reaction of the F⁻ ion with SiH(SiH₃)₂-H (a cluster model of Si) in water that breaks the Si-H bond, no extra explicit H2O, [etchant] = 1 M, associative mechanism by r2SCAN-D4/SMD//B3LYP-D4 (remark: this method missed its lab check; rough, as its top isn't a saddle; with so few waters the barrier may be far off) → Δ‡G at 25 °C (greatest increase from the reactants or any preceding local minimum) 91.7 kJ/mol, log10 of the Eyring rate constant per bond (s⁻¹) at 25 °C and 1 M etchant -3.3
zinc-blende ZnSe (space group F4̄3m, No. 216), selenium-site vacancy (VSe), net spin moment: 1 μB for charge +1, 0 μB for charge 0 by DFT-r2SCAN (remark: one charge is never the lowest (negative U); one vibration describes it poorly; from an extrapolated curve; such barriers missed their lab check, and real ones can be far lower) → classical thermal barrier for electron capture from the 1D configuration-coordinate model, starting charge state +1 0.00 eV, nonradiative electron capture barrier in the Marcus approximation, charge state +1 before capture 0.00 eV, classical hole capture barrier at charge 0 from the configuration coordinate diagram 0.12 eV, non-radiative hole-capture barrier by Marcus theory, starting from charge state 0 0.08 eV
bixbyite Y₂O₃, nickel substituting for yttrium (NiY), Y site surrounded by 6 O atoms averaging 2.28 Å away, m_tot(q = -1) = 2 μB, m_tot(q = -2) = 1 μB, q = -1 not in its ground-state configuration by DD-r2SCAN (remark: such values missed their lab check) → Franck-Condon photoionization energy for electron release from charge -2 2.96 eV
Ge–Ge bond cleavage in Ge(GeH₃)₃-GeH₃ (Ge cluster model) by H2O, assisted by H₃PO₄, in aqueous solution, 3 more waters included explicitly, 1 mol dm⁻³ etchant, proceeds directly with no adduct by LC-ωPBE-D3(BJ)/SMD//B3LYP-D4 (remark: this method missed its lab check; a structure keeps a stray imaginary mode) → G_rel of the product complex (25 °C, reference: infinitely separated reactants) 58.0 kJ/mol
bare monoclinic HfO₂ (1̄11) slab, band of the rock of CH3 bonded to N (mixed with the antisymmetric N-C stretch of CH3 bonded to N; the 3rd highest in wavenumber of 3 such; 5 modes per cell) at the reacting site after the step SiMe2(NMe2)2 → SiMe2(NMe2)* + NMe2*, slab model with a cell area of 1.3 nm² by DFT-PBEsol (remark: not checked against measurements; the product may have lower forms; rough, from few k-points) → in-plane IR intensity per cell (x + y) 56 km/mol
BN (space group F4̄3m, No. 216), carbon–carbon defect pair (CN–CN), charge 0, atom: N with 4 B at 1.57 to 1.60 Å, 2.6 Å from the defect by PBEsol ΔSCF on r2SCAN geometries (remark: such values missed their lab check; less sure, as charge may have moved towards the hole) → N 1s core-electron binding energy shift (ΔCEBE) relative to the pristine lattice 0.03 eV
anatase TiO2 (space group I41/amd), Al on Ti's site next to Y on Ti's site, charge -2, atom: Y with 6 O at 2.10 to 2.25 Å, part of the defect by DFT-r2SCAN → ground-state Bader charge of Y 2.21 e
ordered Hf₀.₅Zr₀.₅O₂ (space group Pc, No. 7), silicon–tantalum defect pair (SiHf–TaHf), polar orthorhombic phase, Hf and Zr in alternate (001) planes, charge 0, spin 1/2, about C1 symmetry, nucleus: O with 1 Ta at 2.10 Å, 2 Zr at 2.15 to 2.20 Å and 1 Hf at 2.26 Å, 2.1 Å from the atom with the most spin by DFT-HSE06 (remark: this charge is never the stable one) → ¹⁷O principal hyperfine coupling constant (smallest in magnitude) 4.60 MHz, ¹⁷O HFC principal value A_ii (second largest in magnitude) 5.62 MHz, largest-magnitude principal value of the ¹⁷O hyperfine tensor -6.41 MHz, core spin-polarisation contribution to A_iso(¹⁷O) 1.49 MHz
loss of one H atom from adsorbed CH₃OH to the Mo(110) surface, leaving CH₃O* and H*, at a C₆H₆ precoverage of 1.7 per nm², periodic surface cell of 1.75 square nanometres by rev-vdW-DF2 (remark: this method missed its lab check on clean surfaces' barriers; any barrier to entering the layer is left out) → energy of the activated complex relative to the reactant in the gas phase -0.46 eV
F-modified α-Al₂O₃(0001) (O → 2 F, 0.7 nm⁻², from the bare surface), recoil ejection of F from the surface, PKA: F with 3 F–Al bonds to the surface, depth from topmost atom: 2.33 Å, E_PKA = 14.97 eV, direction: outward normal, cell: 1.37 nm², temperature: 0 K, one trajectory by r2SCAN molecular dynamics → F height change z(4.42 fs) − z(0) 0.54 angstrom, F height change z(9.07 fs) − z(0) 1.07 angstrom, F height change z(13.37 fs) − z(0) 1.52 angstrom, F height change z(19.34 fs) − z(0) 2.03 angstrom, F height change z(26.07 fs) − z(0) 2.52 angstrom, F height change z(34.82 fs) − z(0) 3.08 angstrom
amorphous Si3N4 with 4.3 NH2 and 4.3 NH per nm², band of the antisymmetric N-H stretch of NH2 bonded to Si (the higher in wavenumber of 2 such; one mode per cell) at the reacting site after the step N-H* + SiMe3(NMe2) → N-SiMe3* + HNMe2, 1.2 nm² cell by rev-vdW-DF2 (remark: such values missed their lab check in r2SCAN+rVV10; one small patch, and a learned potential made the glass; the product may have lower forms) → band position (harmonic approximation) 3480 1/cm
amorphous In-Zn oxide (In:Zn = 1:5), Zn atom (bonded to 4 O; 2.38 Å from the defect) at interstitial H (charge +1; as a hydroxyl; nearest metals Zn at 2.3 Å, Zn at 2.4 Å, Zn at 2.5 Å, Zn at 2.5 Å and Zn at 2.8 Å) by LAK on r2SCAN geometries (remark: such values missed their lab check; a learned potential made the glass) → ⁶⁷Zn quadrupolar coupling constant C_Q 21.5 MHz
Ga-Zn-O in the amorphous phase (Ga:Zn at. ratio 1:1), O atom (of a hydroxyl; neighbours Ga at 1.90 Å (which has 5 O), Zn at 2.02 Å (4 O); H at 0.973 Å; 0.97 Å from the defect) at interstitial H (charge +1; as a hydroxyl; nearest metals Ga at 2.4 Å, Ga at 2.4 Å, Zn at 2.5 Å, Zn at 2.6 Å and Zn at 2.9 Å) by HSE06 ΔSCF on r2SCAN geometries (remark: a learned potential made the glass; without the cell's charged background, about 0.2 eV higher per unit of positive charge) → E_B(O 1s) − ⟨E_B(O 1s, defect-free film)⟩ 1.06 eV
alpha-cristobalite SiO₂ (101) surface carrying 4.9 × 10¹⁴ single silanols/cm², band of the Si-O stretch of OH bonded to Si (mixed with the bend of OH bonded to Si; motion of the slab's own bonds; the higher in wavenumber of 2 such; 2 modes per cell) at the reacting site after the step Hf-O-H* + SiMe3(NMe2) → Hf-O-SiMe3* + HNMe2 (earlier: HfCl4 binds at O-H and loses Cl as HCl, then H2O replaces the grafted group's Cl with OH, releasing HCl (three times)), slab model with a cell area of 1.6 nm² by DFT-PBEsol (remark: another conformer than in r2SCAN+rVV10; the product may have lower forms) → mean internuclear distance r of the bonds taking part in the stretch 1.631 angstrom
gaseous ethanol (EtOH), C atom (bonded to 3 H and C), isolated molecule by CCSD(T) with a fixed core hole on r2SCAN+rVV10 geometries → E_B(C 1s) − E_B(C 1s of C bonded to 4 H in gas-phase CH₄) -0.12 eV
wurtzite Al₀.₆₇Sc₀.₃₃N containing 16.7 at.% yttrium relative to total cations, biaxially strained (+3%) (0001) film, single Al₂₄Sc₁₆Y₈N₄₈ SQS, coherent polarization reversal through the layered hexagonal phase by HSE06 on r2SCAN+rVV10 geometries (remark: not checked against measurements) → switching barrier E_b 63.6 meV per formula unit